At the r2SCAN ΔSCF on HSE06 geometries level, an N atom (bonded to 2 Si at 1.63 Å with an angle of 121°; 3.8 Å from the defect's centre; 3.4 Å into the amorphous Si3N4 from the interface) at a Si dangling bond (backed by three N) with B in place of the Si (charge -2; 6.6 Å into the amorphous Si3N4 from the interface) in a stack of SiO2 on Si3N4 (remark: atoms' shifts narrowly missed their lab check; one small model of the interface; its carriers may lie in a trap of the stack's own) shows a ΔBE (N 1s, same atom, with defect minus without) of -3.07 eV.